rev-vdW-DF2 with HSE06 band edges run on ordered Mg0.25Zn0.75Se in P-43m, cubic, carbon incorporated on the magnesium sublattice (C_Mg), ordered alloy, chemical potentials referenced to the elemental phases (remark: not checked against measurements) finished: formation energy with Fermi level in mid gap = 7.15 eV, most stable charge with Fermi level in mid gap = 0.00 e
r2SCAN with HSE06 band edges run on inverse spinel Zn2SnO4 in P4_122, tetragonal, cobalt incorporated on the tin sublattice (Co_Sn), chemical potentials referenced to the elemental phases (remark: not checked against measurements) finished: formation energy with Fermi level in mid gap = 2.60 eV, most stable charge with Fermi level in mid gap = 0.00 e
HSE run on zinc-blende CdS in F-43m, cubic, bismuth incorporated on the cadmium sublattice (Bi_Cd), chemical potentials referenced to the elemental phases (remark: not checked against measurements) finished: formation energy with Fermi level in mid gap = 1.34 eV, most stable charge with Fermi level in mid gap = 1 e, formation energy with Fermi level at valence band top (charge +1) = 0.28 eV
r2SCAN with HSE06 band edges run on tetragonal BaTiO3, carbon incorporated on the oxygen sublattice (C_O), Wyckoff 2c, CN = 2 (Ti), d_avg = 1.99 Å, μi = μi(elemental phase) (remark: the perfect host is probably unstable at 0 K; an unsure finite-size correction; not checked against measurements) finished: formation energy with Fermi level in mid gap = 3.41 eV, most stable charge with Fermi level in mid gap = 6 e
rev-vdW-DF2 with HSE06 band edges run on ordered Ga0.25Al0.75P in P-43m, cubic, zinc incorporated on the aluminum sublattice (Zn_Al), ordered alloy, chemical potentials referenced to the elemental phases (remark: not checked against measurements) finished: formation energy with Fermi level in mid gap = 1.10 eV, most stable charge with Fermi level in mid gap = -1 e
r2SCAN with HSE06 band edges run on ordered Ga0.125Al0.875N in Cm, monoclinic, calcium incorporated on the aluminum sublattice (Ca_Al), chemically ordered alloy, 2a site, 4 N neighbors, mean bond length 1.90 Å, elemental reservoirs (remark: not converged with the cell's size; not checked against measurements) finished: formation energy with Fermi level in mid gap = 3.15 eV, most stable charge with Fermi level in mid gap = -1 e
r2SCAN+rVV10 with HSE06 band edges run on ordered InAs0.25P0.75 in P-43m, cubic, bismuth incorporated on the phosphorus sublattice (Bi_P), ordered alloy, chemical potentials referenced to the elemental phases (remark: not checked against measurements) finished: formation energy with Fermi level in mid gap = 1.11 eV, most stable charge with Fermi level in mid gap = 0.00 e
rev-vdW-DF2 with HSE06 band edges run on BiSbTe3 in P2/m, interstitial As, an ordered alloy, with the pure elements as reservoirs (remark: an unsure finite-size correction; a lower state may be missing; not checked against measurements) finished: formation energy with Fermi level in mid gap = 1.61 eV, most stable charge with Fermi level in mid gap = 3 e
r2SCAN+rVV10 with HSE06 band edges run on orthorhombic Sb2Se3 in Pnma, orthorhombic, interstitial oxygen atom (O_i), chemical potentials referenced to the elemental phases (remark: a lower state may be missing; not checked against measurements) finished: formation energy with Fermi level in mid gap = -1.05 eV, most stable charge with Fermi level in mid gap = -2 e
HSE run on 2H-MoSe2, nickel incorporated on the molybdenum sublattice (Ni_Mo), chemical potentials referenced to the elemental phases (remark: a hybrid suits this metal reservoir poorly; not checked against measurements) finished: formation energy with Fermi level in mid gap = 3.81 eV, most stable charge with Fermi level in mid gap = -1 e, formation energy with Fermi level at valence band top (charge +1) = 3.86 eV, formation energy with Fermi level at valence band top (charge 0) = 3.94 eV, formation energy with Fermi level at valence band top (charge -1) = 4.52 eV, formation energy with Fermi level at valence band top (charge -2) = 5.69 eV
HSE run on ZrSiO4 in I4_1/amd, tetragonal, platinum incorporated on the silicon sublattice (Pt_Si), chemical potentials referenced to the elemental phases (remark: a hybrid suits this metal reservoir poorly; not checked against measurements) finished: formation energy with Fermi level in mid gap = 10.85 eV, most stable charge with Fermi level in mid gap = -1 e, formation energy with Fermi level at valence band top (charge +2) = 8.78 eV, formation energy with Fermi level at valence band top (charge +1) = 9.45 eV, formation energy with Fermi level at valence band top (charge 0) = 10.99 eV, formation energy with Fermi level at valence band top (charge -1) = 14.08 eV
rev-vdW-DF2 with HSE06 band edges run on Al7BN8 in Cm, monoclinic, manganese incorporated on the aluminum sublattice (Mn_Al), ordered alloy, 4b site with 4 N nearest neighbors at an average distance of 1.90 Å, chemical potentials set to those of the pure elements (remark: not checked against measurements) finished: formation energy with Fermi level in mid gap = 3.29 eV, most stable charge with Fermi level in mid gap = 0.00 e
r2SCAN with HSE06 band edges run on ordered In0.5Al0.5P in P-4m2, tetragonal, scandium incorporated on the aluminum sublattice (Sc_Al), chemical potentials referenced to the elemental phases (remark: not checked against measurements) finished: formation energy with Fermi level in mid gap = -0.59 eV, most stable charge with Fermi level in mid gap = 0.00 e
HSE run on wurtzite CdSe, bismuth incorporated on the selenium sublattice (Bi_Se), chemical potentials referenced to the elemental phases (remark: not checked against measurements) finished: formation energy with Fermi level in mid gap = 3.05 eV, most stable charge with Fermi level in mid gap = 0.00 e, formation energy with Fermi level at valence band top (charge +3) = 1.67 eV, formation energy with Fermi level at valence band top (charge +1) = 2.49 eV, formation energy with Fermi level at valence band top (charge 0) = 3.05 eV, formation energy with Fermi level at valence band top (charge -1) = 4.13 eV
r2SCAN+rVV10 with HSE06 band edges run on Bi3SbTe6 in R-3m, rhombohedral, interstitial tungsten atom (W_i), ordered alloy, chemical potentials referenced to the elemental phases (remark: a lower state may be missing; not checked against measurements) finished: formation energy with Fermi level in mid gap = 2.90 eV, most stable charge with Fermi level in mid gap = 2 e
r2SCAN with HSE06 band edges run on paratellurite (TeO2), manganese incorporated on the tellurium sublattice (Mn_Te), chemical potentials referenced to the elemental phases (remark: not checked against measurements) finished: formation energy with Fermi level in mid gap = -1.68 eV, most stable charge with Fermi level in mid gap = -1 e